First-principles data

PBEsol run on B1 calcium selenide, under 1.5 GPa finished: C44 = 27.58 GPa, Poisson's ratio ν_H in the Hill approximation = 0.238, longitudinal sound velocity v_l (polycrystalline) = 5.178 km/s, transverse acoustic velocity v_T in polycrystalline form = 3.036 km/s, θ_D from elastic constants = 344.9 K
PET-OMAD-S (machine-learned potential) run on B3AlP4 (space group No. 156) finished: C44 = 72.80 GPa, Poisson's ratio ν_H in the Hill approximation = 0.228, empirical-model Hv = 12.83 GPa, longitudinal sound velocity v_l (polycrystalline) = 9.207 km/s, transverse acoustic velocity v_T in polycrystalline form = 5.468 km/s, θ_D from elastic constants = 759.2 K
PET-OMAD-S (machine-learned potential) run on cristobalite-type boron arsenate finished: C44 = 52.27 GPa, Poisson's ratio ν_H in the Hill approximation = 0.181, longitudinal sound velocity v_l (polycrystalline) = 5.628 km/s, transverse acoustic velocity v_T in polycrystalline form = 3.513 km/s, θ_D from elastic constants = 508.6 K
PET-MAD-S 1.6+D3(BJ) (machine-learned potential) run on ZnGeN2 (space group R-3m) finished: C44 = 68.32 GPa, Poisson's ratio ν_H in the Hill approximation = 0.288, longitudinal sound velocity v_l (polycrystalline) = 7.126 km/s, transverse acoustic velocity v_T in polycrystalline form = 3.888 km/s, θ_D from elastic constants = 612.3 K
PBEsol run on KSnBi (space group No. 186) finished: C44 = 12.60 GPa, Poisson's ratio ν_H in the Hill approximation = 0.258, longitudinal sound velocity v_l (polycrystalline) = 2.653 km/s, transverse acoustic velocity v_T in polycrystalline form = 1.514 km/s, θ_D from elastic constants = 149.3 K
r²SCAN run on Ir2Sb (space group No. 225) finished: C44 = 64.91 GPa, ħω_p (directional average) = 6.935 eV, direction-averaged ρλ = 10.60 10⁻¹⁶ Ω m², Poisson's ratio ν_H in the Hill approximation = 0.353, longitudinal sound velocity v_l (polycrystalline) = 4.506 km/s, transverse acoustic velocity v_T in polycrystalline form = 2.147 km/s
PET-MAD-S 1.6 (machine-learned potential) run on Ta3MoC2 (space group No. 156) finished: C44 = 80.50 GPa, Poisson's ratio ν_H in the Hill approximation = 0.305, longitudinal sound velocity v_l (polycrystalline) = 5.353 km/s, transverse acoustic velocity v_T in polycrystalline form = 2.837 km/s, θ_D from elastic constants = 396.8 K
PET-OMAD-S (machine-learned potential) run on minrecordite (CaZnC2O6) finished: C44 = 36.21 GPa, Poisson's ratio ν_H in the Hill approximation = 0.327, longitudinal sound velocity v_l (polycrystalline) = 6.492 km/s, transverse acoustic velocity v_T in polycrystalline form = 3.290 km/s, θ_D from elastic constants = 498.9 K
PET-MAD-S 1.6 (machine-learned potential) run on TiHfCP (space group No. 156) finished: C44 = 85.12 GPa, Poisson's ratio ν_H in the Hill approximation = 0.280, longitudinal sound velocity v_l (polycrystalline) = 5.910 km/s, transverse acoustic velocity v_T in polycrystalline form = 3.269 km/s, θ_D from elastic constants = 451.2 K
PBE run on B2 YAu finished: C44 = 33.31 GPa, ħω_p (directional average) = 5.218 eV, direction-averaged ρλ = 12.45 10⁻¹⁶ Ω m², Poisson's ratio ν_H in the Hill approximation = 0.341, longitudinal sound velocity v_l (polycrystalline) = 3.530 km/s, transverse acoustic velocity v_T in polycrystalline form = 1.735 km/s
PBEsol run on Na2Te (space group Fm-3m), at 2 GPa finished: C44 = 12.90 GPa, Poisson's ratio ν_H in the Hill approximation = 0.317, longitudinal sound velocity v_l (polycrystalline) = 3.669 km/s, transverse acoustic velocity v_T in polycrystalline form = 1.899 km/s, θ_D from elastic constants = 205.3 K
PBEsol run on NaN3 (space group R-3m) finished: C44 = -0.67 GPa